Calculated properties

At the HSE06 on r²SCAN geometries level, germanium (space group Fd-3m) with a substitutional nitrogen concentration of 1.4×10²¹ atoms/cm³ (3.12 at.%) (periodic dopants in charge state q = 0, undoped lattice parameters from r2SCAN, w/o SOC, CB edge taken as E_c(L)) (remark: not checked against measurements; the band edge that is followed isn't the host's outermost in this method) shows a computed undoped band-gap energy E_g0 of 0.733 eV.
At the TASK on r²SCAN geometries level, GaN (hexagonal, P63mc) with 6.25% Si occupancy on the N site (2.7×10²¹ cm⁻³) (neutral dopants in a periodic supercell, undoped r2SCAN lattice parameters, without SOC) (remark: not checked against measurements) shows a computed undoped band-gap energy E_g0 of 2.987 eV.
According to TASK on r²SCAN geometries, InGaZnO4 (R3m) with Ce on 25% of the Ga sites (3.1×10²¹ cm⁻³) (crystal with Ga and Zn in separate layers, periodic array of neutral dopants, at the undoped r2SCAN lattice, no spin-orbit coupling) (remark: not checked against measurements) has a computed undoped band-gap energy E_g0 of 2.669 eV.
At the r2SCAN meta-GGA level, InAs (F-43m) at a substitutional C doping level of 6.6×10²⁰ cm⁻³ (As-site dopant fraction x = 3.7%) (ordered doping with neutral centers, lattice parameters constrained to undoped r2SCAN+rVV10 values, excluding spin-orbit coupling) (remark: not checked against measurements) shows a computed undoped band-gap energy E_g0 of 0.134 eV.
At the HSE06 on r²SCAN geometries level, Ge:P (Fd-3m, [P] = 3.4×10²⁰ cm⁻³, 0.781% of Ge sites) (periodic dopants in charge state q = 0, undoped lattice parameters from r2SCAN, w/o SOC, CB edge taken as E_c(L)) (remark: not checked against measurements; the band edge that is followed isn't the host's outermost in this method) shows a computed undoped band-gap energy E_g0 of 0.736 eV.
At the HSE06 on r²SCAN geometries level, Sb-doped β-Ga2O3 (C2/m, 2.5% of Ga sites substituted, 9.5×10²⁰ cm⁻³) (neutral impurity under periodic boundary conditions, site surrounded by 6 O, site-symmetry group m (C_s), cell held at the undoped r2SCAN lattice, without spin-orbit coupling) (remark: not checked against measurements) shows a computed undoped band-gap energy E_g0 of 4.151 eV and an energy separation of filled and empty bands in the doped crystal at the calculated k-points of 1.817 eV.
According to r2SCAN meta-GGA, the P-4m2 phase of Si3Ge with carbon substituted for 3.12% of its germanium atoms (3.8×10²⁰ dopants per cm³) (ordered alloy, neutral dopants in a periodic supercell, undoped r2SCAN lattice parameters, without SOC) (remark: not checked against measurements) has a computed undoped band-gap energy E_g0 of 0.553 eV and an energy separation of filled and empty bands in the doped crystal at the calculated k-points of 0.540 eV.
At the TASK on r²SCAN+rVV10 geometries level, Ta-doped 2H-WSe2 (P63/mmc) with 4.17% of W sites substituted (6.7×10²⁰ cm⁻³) (layered bulk, neutral dopants in a periodic supercell, undoped r2SCAN+rVV10 lattice parameters, without SOC) (remark: not checked against measurements) shows a computed undoped band-gap energy E_g0 of 1.395 eV.
At the HSE06 on r²SCAN geometries level, InGaZnO4 (space group R3m) doped with 1.4×10²¹ cm⁻³ Sb on 11.1% of the Ga sites (Ga and Zn on separate crystal planes, periodically arranged neutral dopants, cell fixed to the undoped r2SCAN one, spin-orbit interaction omitted) (remark: not checked against measurements) shows a computed undoped band-gap energy E_g0 of 2.995 eV and an energy separation of filled and empty bands in the doped crystal at the calculated k-points of 1.478 eV.
According to LAK on r²SCAN geometries, GaAs (F-43m) with 6.25% of the As atoms replaced by O (1.4×10²¹ cm⁻³) (neutral dopants in a periodic supercell, undoped r2SCAN lattice parameters, without SOC) (remark: not checked against measurements) has a computed undoped band-gap energy E_g0 of 1.404 eV.
According to LAK on r²SCAN geometries, InP (F-43m) with C on 3.7% of the In sites (7.3×10²⁰ cm⁻³) (periodic array of neutral dopants, at the undoped r2SCAN+rVV10 lattice, site symmetry 3m, no spin-orbit coupling) (remark: not checked against measurements) has a computed undoped band-gap energy E_g0 of 1.606 eV.
At the LAK on r²SCAN geometries level, InP (F-43m) at a substitutional Se doping level of 3.1×10²⁰ cm⁻³ (P-site dopant fraction x = 1.56%) (ordered doping with neutral centers, lattice parameters constrained to undoped r2SCAN+rVV10 values, excluding spin-orbit coupling) (remark: not checked against measurements) shows a computed undoped band-gap energy E_g0 of 1.599 eV.
According to LAK on r²SCAN geometries, InGaZnO4 (space group R3m) doped with 3.1×10²¹ cm⁻³ Mg on 25% of the Zn sites (Ga and Zn on separate crystal planes, periodically arranged neutral dopants, cell fixed to the undoped r2SCAN one, spin-orbit interaction omitted) (remark: not checked against measurements) has a computed undoped band-gap energy E_g0 of 1.981 eV and an energy separation of filled and empty bands in the doped crystal at the calculated k-points of 2.238 eV.
According to LAK on r²SCAN geometries, Ia-3 In2O3 with 4.8×10²⁰ Sn atoms/cm³ occupying 1.56% of the In positions (charge-neutral periodic doping, site bonded to 6 oxygen atoms, cell fixed to the undoped r2SCAN lattice, dopant site symmetry -3, no spin-orbit interaction) (remark: not checked against measurements) has a computed undoped band-gap energy E_g0 of 1.917 eV.
According to r2SCAN meta-GGA, the 3C polytype of SiC (F-43m) with nitrogen substituting for 3.12% of the carbon at a dopant density of 1.5×10²¹ cm⁻³ (neutral dopants in a periodic supercell, undoped r2SCAN lattice parameters, without SOC) (remark: not checked against measurements) has a computed undoped band-gap energy E_g0 of 1.720 eV.
At the r2SCAN meta-GGA level, InAs (F-43m) at a substitutional C doping level of 5.6×10²⁰ cm⁻³ (As-site dopant fraction x = 3.12%) (ordered doping with neutral centers, lattice parameters constrained to undoped r2SCAN+rVV10 values, excluding spin-orbit coupling) (remark: not checked against measurements) shows a computed undoped band-gap energy E_g0 of 0.134 eV.
At the TASK on r²SCAN geometries level, the P42/mnm phase of SnO2 containing 1.1×10²¹ lead atoms per cm³ in place of 4.17% of its tin atoms (neutral dopants in a periodic supercell, undoped r2SCAN lattice parameters, without SOC) (remark: not checked against measurements) shows a computed undoped band-gap energy E_g0 of 2.653 eV and an energy separation of filled and empty bands in the doped crystal at the calculated k-points of 2.467 eV.
At the HSE06 on r²SCAN geometries level, InGaZnO4 (space group R3m) doped with 3.1×10²¹ cm⁻³ Sb on 25% of the Zn sites (gallium and zinc occupying different crystal layers, neutral dopant superlattice, r2SCAN cell parameters of the undoped host, site symmetry m (C_s), SOC excluded) (remark: not checked against measurements) shows a computed undoped band-gap energy E_g0 of 2.996 eV.